First-principles data

Task: estimate the HISS result for an O vacancy close to the o-HfO2(100)/a-SiO2 heterointerface (0.3 Å from interface 1, on the orthorhombic HfO2 side) (remark: one site in one model; a metastable level in HSE06; includes a wider rearrangement of the stack; the same calculation in HSE06 missed its lab check).
Answer: ε(+2/+1) above the valence band of orthorhombic-phase HfO2 5.34 eV and ε(+1/0) above the valence band of orthorhombic-phase HfO2 3.57 eV

Q: What does r2SCAN meta-GGA give for an O vacancy close to the o-HfO2(100)/a-Al2O3 heterointerface (4.6 Å from interface 2 on the orthorhombic HfO2 side, site coordinated by 3 Hf) (remark: one site in one model; the same calculation in HSE06 missed its lab check)?
A: The ε(+2/+1) above the valence band of orthorhombic-phase HfO2 is 2.82 eV, the ε(+1/0) above the valence band of orthorhombic-phase HfO2 is 3.36 eV and the ε(0/-2) above the valence band of orthorhombic-phase HfO2 is 4.47 eV.